DFT results

At the DFT (r2SCAN) level, the indium bismuth selenide In4Bi3Se [I-42m] shows a density of 6.443 g/cm^3, a nearest-neighbor distance averaged over all atoms of 2.849 Å, a unit-cell parameter a of 6.726 Å, a cell parameter along the c axis of 13.28 Å and a mean bond length at the Bi site for 4-fold coordination of 2.936 Å. At the hybrid DFT (HSE06) level, ordered K0.5Na0.5CuTe0.5Se0.5 [C2/m] shows a density of 4.461 g/cm^3, a nearest-neighbor distance averaged over all atoms of 2.731 Å, a unit-cell parameter a of 19.74 Å, a length of lattice vector b of 4.311 Å, a cell parameter along the c axis of 7.472 Å and a conventional-cell β of 112.1 deg. According to DFT-PBEsol, YScAu4 [C2/m] has a density of 13.40 g/cm^3, a nearest-neighbor distance averaged over all atoms of 2.888 Å, a unit-cell parameter a of 9.501 Å, a length of lattice vector b of 3.593 Å, a cell parameter along the c axis of 7.213 Å and a conventional-cell β of 111.9 deg. According to DFT-PBEsol, the cobalt aluminum germanide Co4Al3Ge [P4/mmm] has a density of 7.097 g/cm^3, a nearest-neighbor distance averaged over all atoms of 2.437 Å, a unit-cell parameter a of 2.836 Å, a cell parameter along the c axis of 11.32 Å and a Co-site bond distance averaged over the first neighbor shell of 2.556 Å. At the hybrid DFT (HSE06) level, ordered ZnS0.5Se0.25Te0.25 [Amm2] shows a density of 4.827 g/cm^3, a nearest-neighbor distance averaged over all atoms of 2.416 Å, a unit-cell parameter a of 4.020 Å, a length of lattice vector b of 8.036 Å, a cell parameter along the c axis of 11.34 Å and an average Zn-site bond length (4 nearest neighbors) of 2.462 Å. At the hybrid DFT (HSE06) level, spinel MgIn2Se4 shows a density of 5.209 g/cm^3, a nearest-neighbor distance averaged over all atoms of 2.643 Å, a unit-cell parameter a of 11.33 Å and an average In-site bond length (6 nearest neighbors) of 2.749 Å. At the DFT (r2SCAN) level, ordered Sn0.4Si0.4Ge0.2 [R3m] shows a density of 4.625 g/cm^3, a nearest-neighbor distance averaged over all atoms of 2.506 Å, a unit-cell parameter a of 4.203 Å, a cell parameter along the c axis of 51.58 Å, a mean bond length at the Si site for 4-fold coordination of 2.539 Å and a mean bond length at the Ge site for 4-fold coordination of 2.553 Å. At the DFT (r2SCAN) level, the strontium manganese tin antimonide SrMnSnSb [Cmcm] shows a density of 5.543 g/cm^3, a nearest-neighbor distance averaged over all atoms of 2.903 Å, a unit-cell parameter a of 4.784 Å, a length of lattice vector b of 18.16 Å, a cell parameter along the c axis of 5.284 Å and a mean bond length at the Sr site for 17-fold coordination of 3.831 Å. According to DFT (r2SCAN), HfNbGe2 [Imm2] has a density of 8.957 g/cm^3, a nearest-neighbor distance averaged over all atoms of 2.698 Å, a unit-cell parameter a of 3.042 Å, a length of lattice vector b of 3.875 Å, a cell parameter along the c axis of 13.11 Å and an average Nb-site bond length (6 nearest neighbors) of 2.712 Å. According to DFT (r2SCAN), ordered CsK0.5Rb0.5AuP [Pm] has a density of 5.356 g/cm^3, a nearest-neighbor distance averaged over all atoms of 2.955 Å, a unit-cell parameter a of 6.419 Å, a length of lattice vector b of 6.559 Å, a cell parameter along the c axis of 6.566 Å and a conventional-cell β of 108.3 deg. According to r2SCAN+rVV10, the tin oxide SnO [P63mc] has a density of 5.943 g/cm^3, a nearest-neighbor distance averaged over all atoms of 2.157 Å, a unit-cell parameter a of 3.785 Å, a cell parameter along the c axis of 12.14 Å and an average Sn-site bond length (4 nearest neighbors) of 2.252 Å. Experiment gives SnO (tetragonal, P4/nmm) a density of 6.446 g/cm³. According to DFT (r2SCAN), GaAlNP [P3m1] has a density of 3.869 g/cm^3, a nearest-neighbor distance averaged over all atoms of 2.044 Å, a unit-cell parameter a of 3.502 Å, a cell parameter along the c axis of 11.45 Å and an average P-site bond length (4 nearest neighbors) of 2.270 Å. At the DFT (r2SCAN) level, intermetallic Mg2IrAl3 [P63/mmc] shows a density of 5.358 g/cm^3, a nearest-neighbor distance averaged over all atoms of 2.721 Å, a unit-cell parameter a of 5.225 Å, a cell parameter along the c axis of 8.436 Å and an average Ir-site bond length (6 nearest neighbors) of 2.583 Å. At the DFT (r2SCAN) level, Ca3SiO5 [P-43m] shows a density of 3.099 g/cm^3, a nearest-neighbor distance averaged over all atoms of 1.971 Å, a unit-cell parameter a of 4.964 Å and a mean bond length at the Ca site for 6-fold coordination of 2.411 Å. In the lab, Ca3SiO5 (phase not stated) shows a density of 3.15 g/cm³. According to DFT (r2SCAN), the cadmium chloride CdCl2 [I-42d] has a density of 3.427 g/cm^3, a nearest-neighbor distance averaged over all atoms of 2.491 Å, a unit-cell parameter a of 5.484 Å, a cell parameter along the c axis of 11.81 Å and an average Cd-site bond length (4 nearest neighbors) of 2.491 Å. Experiment gives CdCl2 (R-3m) a density of 4.05 g/cm³ (given as relative density). According to DFT (r2SCAN), SrBaNI [P-3m1] has a density of 5.162 g/cm^3, a nearest-neighbor distance averaged over all atoms of 2.926 Å, a unit-cell parameter a of 4.103 Å, a cell parameter along the c axis of 16.14 Å and an average Ba-site bond length (3 nearest neighbors) of 2.788 Å. According to DFT-PBEsol, ordered Cs0.5K0.5AuF4 [Imm2] has a density of 5.554 g/cm^3, a nearest-neighbor distance averaged over all atoms of 2.075 Å, a unit-cell parameter a of 5.443 Å, a length of lattice vector b of 6.519 Å, a cell parameter along the c axis of 12.10 Å and an average K-site bond length (12 nearest neighbors) of 3.106 Å. At the DFT (r2SCAN) level, intermetallic CaTiZnGa [F-43m] shows a density of 4.763 g/cm^3, a nearest-neighbor distance averaged over all atoms of 2.934 Å, a unit-cell parameter a of 6.775 Å and an average Ti-site bond length (8 nearest neighbors) of 2.934 Å. At the r2SCAN+D3(BJ) level, ordered AlTe0.75Se0.25At [P1] shows a density of 5.268 g/cm^3, a nearest-neighbor distance averaged over all atoms of 2.564 Å, a unit-cell parameter a of 8.175 Å, a length of lattice vector b of 8.215 Å, a cell parameter along the c axis of 8.546 Å and a mean bond length at the Se site for 3-fold coordination of 2.472 Å. At the DFT (r2SCAN) level, the nickel aluminum silicide Ni2AlSi [Fm-3m] shows a density of 6.415 g/cm^3, a nearest-neighbor distance averaged over all atoms of 2.438 Å, a unit-cell parameter a of 5.631 Å and an average Ni-site bond length (8 nearest neighbors) of 2.438 Å. According to DFT (r2SCAN), ZrTiV2O8 [P1] has a density of 4.840 g/cm^3, a nearest-neighbor distance averaged over all atoms of 1.848 Å, a unit-cell parameter a of 4.646 Å, a length of lattice vector b of 4.951 Å, a cell parameter along the c axis of 5.506 Å and a mean bond length at the Zr site for 7-fold coordination of 2.227 Å. According to hybrid DFT (HSE06), Cd2Nb2S7 [C2/m] has a density of 3.531 g/cm^3, a nearest-neighbor distance averaged over all atoms of 2.371 Å, a unit-cell parameter a of 7.571 Å, a length of lattice vector b of 12.16 Å, a cell parameter along the c axis of 6.488 Å and a conventional-cell β of 90.85 deg. According to DFT-PBEsol, the bismuth indium sulfide Bi2In2S [R-3m] has a density of 8.430 g/cm^3, a nearest-neighbor distance averaged over all atoms of 2.918 Å, a unit-cell parameter a of 3.519 Å, a cell parameter along the c axis of 37.45 Å and an average Bi-site bond length (3 nearest neighbors) of 2.887 Å. According to hybrid DFT (HSE06), Rb5TlC2O6F2 [Pm] has a density of 4.200 g/cm^3, a nearest-neighbor distance averaged over all atoms of 1.990 Å, a unit-cell parameter a of 7.568 Å, a length of lattice vector b of 6.163 Å, a cell parameter along the c axis of 7.605 Å and a conventional-cell β of 118.3 deg.